We ran DFT-PBEsol on SnGe2SiO8 [C2/m] (+3% biaxial strain in the (001) plane) and found that its calculated smallest direct gap is 1.738 eV.